{"compound": "CrTlRb₂Br₆", "space_group": "P2₁/c", "method": "r2SCAN+U+rVV10 shifted to the HSE06 gap", "computed absorption edge offset above E_g [eV]": 0.02, "energy at which direct absorption first reaches 10 per micrometre [eV]": 2.62, "α_dir(589 nm) [per μm]": 0.00, "limiting efficiency of a 0.5-micrometre-thick solar cell based on the direct absorption spectrum [%]": 9.9}
{"compound": "titanium", "space_group": "Cmcm", "method": "r²SCAN", "Ti 3d partial density of states at the Fermi level per eV per Ti atom": 0.86}
{"compound": "Li4MnIrO6", "space_group": "C2", "method": "r2SCAN+U", "conduction-band effective mass [m_e]": 6.50}
{"compound": "CuRu₂Zr₃", "space_group": "P4/mmm", "method": "r²SCAN", "shear modulus [GPa]": 68.5, "Young modulus [GPa]": 181, "Poisson's coefficient ν": 0.32, "crystal density [g/cc]": 8.62, "K [GPa]": 164, "Ranganathan–Ostoja-Starzewski anisotropy index": 0.14}